Simulation summary

Crystal & Space group & Case & Method & Remark & Defect formation energy [eV] \\
\hline
rhombohedral CdS (cadmium monosulfide) & R3m & neutral missing Cd atom (site 2 of 3), S-rich limit, 24-atom supercell & r²SCAN & - & 2.91 \\
In2Al2NP3 & Pmm2 & neutral Al vacancy, 32-atom cell, from the pure elements & GGA-PBEsol & doubtful & 5.15 \\